ZrW$_2$Cr$_2$MoN$_6$ in P312 by MACE-MPA-0 (machine-learned potential) (remark: doubtful: the cell and its end members may not have kept one structure) → enthalpy of mixing ΔH$_{mix}$ from the P312 end members ZrW$_2$Mo$_3$N$_6$ and ZrW$_2$Cr$_3$N$_6$ 4.759 meV/atom
ZrW$_2$CrMo$_2$N$_6$ in P312 by DFT-PBEsol (remark: doubtful: the cell and its end members may not have kept one structure) → enthalpy of mixing ΔH$_{mix}$ from the P312 end members ZrW$_2$Mo$_3$N$_6$ and ZrW$_2$Cr$_3$N$_6$ 13.37 meV/atom